First-principles data

Task: estimate the r2SCAN result for Ni2N2O7 (C2/m).
Answer: computed band gap on the k-point mesh, which may exceed the true gap (0 if below 0.1 eV) 0.38 eV

Task: estimate the PBE+U result for AgPbFeF6 (P-31c).
Answer: computed band gap on the k-point mesh, which may exceed the true gap (0 if below 0.1 eV) 2.17 eV

Task: estimate the PBE result for NdMnGa4 intermetallic (Cmcm) (remark: 4f levels left out).
Answer: computed band gap on the k-point mesh, which may exceed the true gap (0 if below 0.1 eV) 0.00 eV

Q: What does PBE give for the erbium iron silicide Er6Fe16Si7 (Fm-3m) (remark: 4f levels left out)?
A: The computed band gap on the k-point mesh, which may exceed the true gap (0 if below 0.1 eV) is 0.00 eV.

Q: What does PBE+U give for HoEuGa6 (P63/mmc) (remark: 4f levels left out)?
A: The computed band gap on the k-point mesh, which may exceed the true gap (0 if below 0.1 eV) is 0.00 eV.

Q: What does PBE give for Hf2ZrFe6Ni3 intermetallic (R-3m)?
A: The computed band gap on the k-point mesh, which may exceed the true gap (0 if below 0.1 eV) is 0.00 eV.

Q: What does r2SCAN give for HgNi2As2O8 (Fddd)?
A: The computed band gap on the k-point mesh, which may exceed the true gap (0 if below 0.1 eV) is 0.95 eV.

Q: What does PBE give for the vanadium chromium cobalt arsenide VCr7Co4As12 (Pm)?
A: The computed band gap on the k-point mesh, which may exceed the true gap (0 if below 0.1 eV) is 0.00 eV.

Task: estimate the PBE+U result for the cesium lanthanum vanadium oxide CsLaV2O7 (P4/mmm).
Answer: computed band gap on the k-point mesh, which may exceed the true gap (0 if below 0.1 eV) 0.68 eV

Task: estimate the PBE+U result for NaPVO4 (C2/c).
Answer: computed band gap on the k-point mesh, which may exceed the true gap (0 if below 0.1 eV) 2.52 eV

Task: estimate the PBE result for Dy9Mn5Cu4 (Pmmm) (remark: 4f levels left out).
Answer: computed band gap on the k-point mesh, which may exceed the true gap (0 if below 0.1 eV) 0.00 eV

Q: What does PBE+U give for the yttrium manganese copper oxide YMn4Cu3O12 (Im-3)?
A: The computed band gap on the k-point mesh, which may exceed the true gap (0 if below 0.1 eV) is 0.00 eV.